Calculated properties

[DFT-r2SCAN] amorphous Ga-Zn-O with Ga:Zn = 5:1, Ga atom (neighbours O at 1.87, 1.91, 1.96 and 2.02 Å; H at 1.75 Å; nearest metal Ga at 2.95 Å; 1.75 Å from the defect) at an O vacancy holding one H (charge 0; as H on metal; the missing O was bonded to 3 Ga; nearest metals Ga at 1.3 Å, Ga at 1.7 Å, Ga at 2.8 Å, Ga at 3.3 Å and Ga at 3.5 Å) (remark: not checked against measurements; a learned potential made the glass; this method's Ga and In couplings were 30 to 70% too small in two measured radicals; the isotropic part lacks core polarization; this form is never the stable one in HSE06): A_iso(⁶⁹Ga) = 797 MHz, ⁶⁹Ga principal HFCC (smallest in magnitude) = 767 MHz, ⁶⁹Ga hyperfine coupling Ayy (intermediate-magnitude principal value) = 770 MHz, largest-magnitude ⁶⁹Ga A-tensor principal component = 854 MHz